Calculated properties

Within r²SCAN, an O atom (bonded to 2 In, 1 Ga and 1 Zn; 3.46 Å from the defect) at interstitial H (charge +1; as a hydroxyl; nearest metals Ga at 2.5 Å, Zn at 2.6 Å, Zn at 2.7 Å, In at 2.7 Å and Zn at 3.1 Å) in InGaZnO4 in the amorphous state (remark: not checked against measurements; a learned potential made the glass; without the cell's charged background, about 0.2 eV higher per unit of positive charge; with the core hole its sign may differ) is found to have an O 1s XPS binding energy shift (initial-state approximation) referenced to the mean of all O sites in the defect-free film of 0.38 eV and an O 1s binding energy shift in the initial-state approximation, relative to the same atom without the defect of 0.12 eV.